When B₂AsSb in P4̄m2 (+2% biaxial strain in the (001) plane) is calculated with GW (G0W0 from PBE), the calculated lowest direct band-gap energy E_dir is 1.155 eV.